Computed values

calcium thioaluminate [R-3m]; HSE06+D3; lattice parameter a 3.770 Å; length of lattice vector c 38.14 Å; calculated density 2.359 g/cm^3; mean nearest-neighbour (NN) spacing 2.287 Å; minimum first-shell distance around S 2.145 Å; maximum first-shell S–neighbour separation r<sub>max</sub> 2.357 Å